Task: estimate the r2SCAN result for V_Pd^{×} (site 3 of 3) in orthorhombic Pd5Cu3 (Cmmm) (32-atom supercell).
Answer: mean outward displacement of first-shell atoms from the defect site -0.057 Å and max. displacement of host atoms 0.094 Å